HSE06 hybrid DFT predicts that Zr3Ni4Ge2Si2 (Immm) (+2% biaxial strain in the (010) plane) has an average DOS within approximately ±0.4 eV of the Fermi level of 0.283 states/eV per atom, an E_strained − E_unstrained of 12.03 meV/atom and a half-trace of the in-plane stress tensor (compression negative) of 6.296 GPa.

When GaP (F-43m) at ambient pressure is measured, the hole mass is 0.6 m_e (single value). SCAN+rVV10 predicts that wurtzite GaP (P63mc, no. 186) (under 6 GPa) has a direction-averaged hole mass m_h (harmonic mean) of 0.296 m₀.

MS-B86bl predicts that Hf4Te3Se5 (Pm) (remark: doubtful: it includes the strain energy of another functional's geometry) has a formation enthalpy of -1.04 eV/atom.

SG4 gives Nb2Mo5 (I4/mmm) (+0.8% uniaxial strain along [110]) an average DOS within approximately ±0.2 eV of the Fermi level of 0.539 states/eV per atom.